DFT results

We ran LDA on a substitutional Sn impurity at the In site (site 3 of 4) in La-Y-In compound LaY<sub>2</sub>In<sub>9</sub> (P4/mmm, tetragonal) (1/18 substitution) and found that its density of states within about 0.4 eV of the Fermi level is 0.454 states/eV per atom.

When Mg<sub>2</sub>Cd<sub>3</sub>S<sub>3</sub>Se<sub>2</sub> (R3m, rhombohedral) is calculated with r²SCAN+D4, the hole mass (harmonic mean over directions) is 0.440 m_e.

When a substitutional Al impurity at the B site in scandium vanadium iridium boride (Sc<sub>2</sub>VIr<sub>5</sub>B<sub>2</sub>) (P4/mbm, tetragonal) (1/8 substitution) is calculated with SevenNet-0 (machine-learned potential), the substitution energy is -0.18 eV.

We ran r²SCAN+rVV10 on a sheet of MgI2 (R-3m) (2 layers) and found that its mean electron effective mass is 0.40 electron masses.

We ran r2SCAN on the (11-20) facet of Mg-Co-Ga compound MgCo<sub>4</sub>Ga<sub>3</sub> (R-3m, rhombohedral) (6.1-Å-thick slab) (remark: doubtful) and found that its work function is 4.31 eV.

When BaNi2SnSb (P4/nmm) is calculated with r²SCAN+rVV10, the volume is 21.5 Å³ per atom.

When Pd4Pt4Sn (I4/mmm) is calculated with r2SCAN, the formation energy is -0.20 eV per atom.

We ran HSE06 on a neutral Sc vacancy in Sc2IrNi3 (R-3m) (24-atom cell) and found that its density of states within about 0.4 eV of the Fermi level is 0.619 states/eV per atom.

When a substitutional Bi impurity at the Se site (next to 1 Cd and 3 Zn) in cadmium zinc selenide (CdZnSe<sub>2</sub>) (C2, monoclinic) (1/18 substitution) is calculated with r2SCAN, the lattice constant a is 5.898 Å, the lattice constant b is 17.83 Å, the lattice constant c is 5.955 Å, the mean distance from the doped site to its 4 nearest neighbours is 2.707 Å and the change in volume per atom is 1.800 %.

We ran r2SCAN on a substitutional Re impurity at the Ti site in A15 Ti<sub>3</sub>Ir (Pm-3n, cubic) (1/24 substitution) and found that its lattice constant a is 4.987 Å, its mean distance from the doped site to its 14 nearest neighbours is 2.881 Å and its change in volume per atom is -0.517 %.

When the (101) facet of Mg-In-Ga compound Mg<sub>4</sub>In<sub>5</sub>Ga (P4/mmm, tetragonal) (12.8-Å-thick slab) is calculated with PBEsol (remark: doubtful: the cells may differ in a second way, such as a distortion that only some of them made, so their differences needn't come from the stated change), the work function is 3.77 eV.

When a substitutional Ge impurity at the C site (site 3 of 8) in WSiC<sub>2</sub> (R3m, rhombohedral) (x_Ge = 3.12%) is calculated with r2SCAN, the lattice constant a is 3.123 Å, the lattice constant c is 66.61 Å, the mean distance from the doped site to its 4 nearest neighbours is 2.496 Å and the change in volume per atom is 1.404 %.

When the (10-10) facet of Hf-Pd-Ni-Al compound HfPdNiAl (P-3m1, trigonal) (10.8-Å-thick slab) is calculated with PBEsol, the surface energy is 2.49 J/m².

We ran mBEEF on a nanosheet of SnInSbTe<sub>4</sub> (R3m, rhombohedral) (1-layer-thick film) (remark: doubtful: it includes the strain energy of another functional's geometry) and found that its formation energy is -0.20 eV per atom.

When chalcopyrite CuGaSe<sub>2</sub> is calculated with CAM-B3LYP, the computed widest gap near the Fermi level is 3.869 eV and the computed gap between filled and empty levels is 3.869 eV. When CuGaSe2 (I-42d) is measured, the band gap is 1.73 eV (chalcopyrite, low temperature).

When a neutral Al vacancy defect (12-fold site) in cobalt aluminum silicide (CoAl<sub>6</sub>Si<sub>2</sub>) (P31m, trigonal) (27-atom supercell, referenced to the pure elements) is calculated with HSE06 (remark: doubtful: it includes the strain energy of another functional's geometry), the formation energy is 1.79 eV.